crystal; case; method; remark; ¹¹⁵In C_Q [MHz]
low-density non-crystalline InGaZnO4 (mass density 5.53 g/cm³); In atom (bonded to 6 O at 2.10 to 2.35 Å), quenched structure 1, no defects; LAK on r2SCAN geometries; "such values missed their lab check, which had only other elements; a learned potential made the glass"; 230